Computed values

A Cr_Sn center in rutile tin(IV) oxide (total magnetization (μB): 2 for q = 0, 3 for q = -1) was studied in HSE06 + one-dimensional multiphonon theory (remark: other routes probably dominate; such values missed their lab check badly, and real capture can be far faster), where its hole-capture cross section of the -1 charge state at 150 K, direct multiphonon process equals 2.6e-15 cm², its hole-capture cross section of the -1 charge state at 450 K, direct multiphonon process equals 2.1e-15 cm², its C_p (300 K, direct multiphonon capture, defect charge q = -1 before capture) equals 1.8e-08 cm³/s and its activation energy of the hole capture cross section near 300 K for charge state -1 equals 0.00 eV.